{"formula": "GeHf2SiTi", "sg": "Pmc21", "xc": "DFT-LDA", "remark": "doubtful: it includes the strain energy of another functional's geometry", "mixing energy relative to Hf2TiSi2 and Hf2TiGe2 in the P4/mbm structure [meV atom⁻¹]": 0.904}